Calculated properties

orthorhombic Sr₂Si₅N₈ [#31], absolute temperature 600 K
functional: r2SCAN
lattice thermal conductivity κL in the a direction: 3.0 W m-1 K-1
κ_lat (b axis): 2.2 W m-1 K-1
lattice thermal conductivity along the c axis: 3.0 W m-1 K-1